When ScCo5 (space group P6/mmm) (on the lattice of YCo5) is calculated with DFT (PBEsol), the avg. NN distance rNN is 2.460 angstrom and the mean distance d_avg of the 18 nearest atoms from the Sc site is 2.997 angstrom.
We ran HSE06+D3 on C6H14N2 (space group #14) (ε_biax = +2.25% in the (001) plane, all other strains zero) and found that its avg. NN distance rNN is 1.128 angstrom, its shortest C–X distance (X in the first shell) is 1.091 angstrom and its first-shell C bond distance (max.) is 1.106 angstrom.
When Li2AuSb (space group #216) (+1.5% strain along the [110] axis, no transverse cell relaxation) is calculated with DFT (PBEsol), the avg. NN distance rNN is 2.815 angstrom, the shortest Au–X distance (X in the first shell) is 2.811 angstrom and the first-shell Au bond distance (max.) is 2.853 angstrom.
We ran DFT (r2SCAN) on MoMn2Al5 (space group #139) (-4.5% strain along the [100] axis, no transverse cell relaxation) and found that its avg. NN distance rNN is 2.577 angstrom, its shortest Al–X distance (X in the first shell) is 2.552 angstrom and its first-shell Al bond distance (max.) is 2.830 angstrom.
We ran r²SCAN+rVV10 on molybdenum(IV) telluride (space group #186) (in the unit cell of ZrTe2) and found that its avg. NN distance rNN is 2.817 angstrom and its mean distance d_avg of the 6 nearest atoms from the Mo site is 2.817 angstrom.
We ran hybrid DFT (HSE06) on ZrGeO4 (space group I41/a) (+4.5% shear strain between [100] and [001]) and found that its avg. NN distance rNN is 1.827 angstrom, its shortest O–X distance (X in the first shell) is 1.766 angstrom and its first-shell O bond distance (max.) is 1.769 angstrom.
We ran DFT (PBEsol) on L12 Fe3Ga (+1.5% strain along the [111] axis, no transverse cell relaxation) and found that its avg. NN distance rNN is 2.544 angstrom, its shortest Ga–X distance (X in the first shell) is 2.544 angstrom and its first-shell Ga bond distance (max.) is 2.570 angstrom.
We ran DFT (r2SCAN) on T′-lanthanum copper oxide (space group #139) (shear strain of +2.4% between the [100] and [001] directions) and found that its avg. NN distance rNN is 2.206 angstrom, its shortest O–X distance (X in the first shell) is 1.996 angstrom and its first-shell O bond distance (max.) is 2.378 angstrom.